DFT results

Within LDA, orthorhombic ordered Zr0.75Ti0.25N (space group Pmmm) is found to have a density of states N(E) averaged over approximately E_F ± 0.4 eV of 0.361 states/eV per atom.
As_N in TiN (1 in 16) was studied in PBE, where its density of states N(E) averaged over approximately E_F ± 0.4 eV equals 0.421 states/eV per atom.
Neutral H_i in hexagonal NbMoN2 (space group P63/mmc) (32-atom cell) was studied in PW91, where its density of states N(E) averaged over approximately E_F ± 0.4 eV equals 0.282 states/eV per atom.
Pt_Ni in trigonal Fe2Ni (space group P-3m1) (1 in 9) was studied in PBEsol, where its density of states N(E) averaged over approximately E_F ± 0.4 eV equals 1.261 states/eV per atom, its spin polarisation in the vicinity of the Fermi level equals -36.96 %, its total spin magnetic moment of the cell equals 49.72 Bohr magnetons and its maximum site-projected spin moment equals 2.436 Bohr magnetons.
monoclinic W9Ge6Si10Sb2 (space group Cm) (middle pair) was studied in PBE, where its density of states N(E) averaged over approximately E_F ± 0.4 eV equals 0.251 states/eV per atom and its E_int of the pair (< 0 for attraction) equals -0.147 eV.
Sb substituting for Mo (site 2 of 2) in W2MoN3 (space group P3m1) (1 in 8) was studied in PBEsol, where its density of states N(E) averaged over approximately E_F ± 0.4 eV equals 0.608 states/eV per atom.
Neutral V_Zr in hexagonal ordered Hf0.5Zr0.5N (space group P-6m2) (36-atom cell) was studied in PBEsol, where its density of states N(E) averaged over approximately E_F ± 0.4 eV equals 0.256 states/eV per atom.
hexagonal LiCo6P4 (space group P-6m2) was studied in PBE, where its density of states N(E) averaged over approximately E_F ± 0.4 eV equals 0.595 states/eV per atom.
NbAlN2 (space group P-3m1) (under +2.4% of biaxial strain in the (0001) plane (on the ordered crystal's own axes)) was studied in PW91, where its density of states N(E) averaged over approximately E_F ± 0.4 eV equals 0.282 states/eV per atom.
O substituting for N (next to 6 Ti) in Ti3InN4 (space group Pm-3m) (1 in 16) was studied in LDA, where its density of states N(E) averaged over approximately E_F ± 0.4 eV equals 0.392 states/eV per atom.
Within AM05, tetragonal PaIr3 (space group P4/mmm) (under +2.4% of biaxial strain in the (001) plane) is found to have a density of states N(E) averaged over approximately E_F ± 0.4 eV of 0.563 states/eV per atom.
β′-CuZn was studied in PBEsol, where its density of states N(E) averaged over approximately E_F ± 0.4 eV equals 0.242 states/eV per atom.
tetragonal Hf8Al3Ge (space group P422) was studied in TPSS, where its density of states N(E) averaged over approximately E_F ± 0.4 eV equals 0.824 states/eV per atom.
Within PBEsol, neutral O_i in δ3-MoN (32-atom cell) is found to have a density of states N(E) averaged over approximately E_F ± 0.4 eV of 0.447 states/eV per atom.
Within PBEsol, In_Ge (4-fold site) in a sheet of Ge2PbC3 (under +1.2% of biaxial strain in its plane, 12.5% In) is found to have a density of states N(E) averaged over approximately E_F ± 0.4 eV of 0.243 states/eV per atom.
Within PBE, a free-standing 2D crystal of ZrSnS2Se2 (remark: doubtful) is found to have a density of states N(E) averaged over approximately E_F ± 0.4 eV of 0.153 states/eV per atom.
Cl_C (site 2 of 2) in hexagonal Nb6AlSiC4 (space group P-6m2) (1 in 16) was studied in PBE, where its density of states N(E) averaged over approximately E_F ± 0.4 eV equals 0.400 states/eV per atom.
A neutral N vacancy (next to 3 Nb and 3 Ta) in HfTa2Nb3N6 (space group Pm) (24-atom cell) was studied in r²SCAN, where its density of states N(E) averaged over approximately E_F ± 0.4 eV equals 0.287 states/eV per atom.
Within WC, tetragonal TiNbCo2 (space group P4/mmm) is found to have a density of states N(E) averaged over approximately E_F ± 0.4 eV of 1.124 states/eV per atom, a spin polarisation in the vicinity of the Fermi level of 19.73 % and a maximum site-projected spin moment of 1.106 Bohr magnetons.
Neutral V_Ni in cubic CoNi3Si8 (space group Pm-3m) (24-atom cell) was studied in PBE, where its density of states N(E) averaged over approximately E_F ± 0.4 eV equals 0.274 states/eV per atom.
hcp Cd (space group P63/mmc) (under +2% of biaxial strain in the (0001) plane) was studied in r²SCAN, where its density of states N(E) averaged over approximately E_F ± 0.4 eV equals 0.294 states/eV per atom.
Within PBE, Al_Cu (site 1 of 5) in monoclinic MgCu5S6 (space group Cm) (10% Al) is found to have a density of states N(E) averaged over approximately E_F ± 0.4 eV of 0.692 states/eV per atom.
monoclinic HfW3O8 (space group C2/m) was studied in PBEsol, where its density of states N(E) averaged over approximately E_F ± 0.4 eV equals 0.420 states/eV per atom.
orthorhombic ordered Ta0.375Nb0.625 (space group Pmmm) was studied in optB88-vdW, where its density of states N(E) averaged over approximately E_F ± 0.4 eV equals 1.421 states/eV per atom.